Calculated properties

According to mBEEF, SrCaSb (space group I4/mmm) has an electron effective mass of 0.70 m_e.
According to HSE06+D3(BJ), Au2GeSe3 (space group Cmc21, orthorhombic) (+0.75% (100) biaxial strain) has a calculated smallest direct gap of 1.912 eV.
According to HSE06, ZnTe (space group R3m, rhombohedral) has a calculated band gap of 2.2 eV. As measured, ZnTe (sphalerite, F-43m) has a band gap of 2.25 eV (at Γ).
At the MEAM (force field) level, tetrataenite (NiFe) (uniaxial [110] strain of +2.25%, laterally clamped) (remark: without LO-TO splitting) shows a highest zone-center phonon of 252 cm-1.
At the HSE12s level, C10H10Cl2CdN6O2 (space group P-1) (at 1 GPa) shows a calculated band gap of 3.9 eV.
According to r2SCAN, B2AsN (space group R3m, rhombohedral) has a formation energy of 0.0 eV/atom.
According to PBEsol, RbCuSe (space group P63/mmc, hexagonal) has a calculated smallest direct gap of 0.158 eV.
According to r2SCAN, In2Ga2PSb3 (space group P3m1, trigonal) (external pressure of 6 GPa) has a volume of 27 Å³/atom.